{"compound": "ZnBeTe₂", "space_group": "I4̄2d", "system": "(1 1 0) slab", "method": "r2SCAN+rVV10", "surface energy σ [J m-2]": 0.50}
{"compound": "TiSn₂O₄", "space_group": "P4₂/mbc", "method": "DFT (PBEsol)", "ρ_calc [g/cm3]": 5.46, "energy above the lowest-energy combination of other phases [meV per atom]": 8}
{"compound": "Mg₄Ag₁₁Be", "space_group": "Amm2", "method": "r2SCAN meta-GGA", "B0 [GPa]": 88}
{"compound": "Ca₁₅Eu(O₂)₁₆", "space_group": "Amm2", "method": "r2SCAN meta-GGA", "ρ_calc [g/cm3]": 3.62, "energy above the lowest-energy combination of other phases [meV per atom]": 115, "atomisation energy per atom [eV per atom]": 4.67}
{"compound": "Cu2PdO4", "space_group": "C2/m", "method": "r2SCAN meta-GGA", "remark": "the magnetic order is undecided", "site magnetic moment (max.) [Bohr magnetons]": 0.09, "μ_0M_s [T]": 0.05, "magnitude of the spin polarization at the Fermi level [%]": 70, "energy gain of the FM state over the most stable alternative spin configuration [meV per magnetic atom]": 3}
{"compound": "LaScGe", "space_group": "I4/mmm", "system": "(0 0 1) slab", "method": "r2SCAN meta-GGA", "work function Φ [eV]": 2.27}
{"compound": "NbRh3", "space_group": "Pm-3m", "method": "r2SCAN meta-GGA", "B0 [GPa]": 275}
{"compound": "SnGe₂", "space_group": "Pmma", "method": "r2SCAN meta-GGA", "magnetization M [Bohr magnetons per atom]": 0.00}
{"compound": "IrTaO₄", "space_group": "I4₁md", "method": "r2SCAN meta-GGA", "magnetization M [Bohr magnetons per atom]": 0.00}
{"compound": "zinc germanium phosphide (ZnGeP₂)", "space_group": "P4̄2c", "method": "r2SCAN meta-GGA", "ρ_calc [g/cm3]": 4.17, "energy above the lowest-energy combination of other phases [meV per atom]": 14, "atomisation energy per atom [eV per atom]": 3.30, "expt.": "ZnGeP2 (chalcopyrite, I-42d): density = 4.17 g/cm³"}
{"compound": "cubic antiperovskite Mg₃SbN", "method": "r2SCAN meta-GGA", "E_form [eV per atom]": -0.76}
{"compound": "Al₄BiSb₃", "space_group": "I4̄2m", "system": "H in an interstitial position", "method": "r2SCAN+rVV10, against HSE06's band edges", "donor energy level below the bottom of the conduction band [eV]": 1.10, "acceptor level above the VBM [eV]": 0.43, "min(ET − EV, EC − ET) for the deepest defect level [eV]": 0.43, "H⁺ interstitial formation energy at the valence band edge [eV]": 1.30}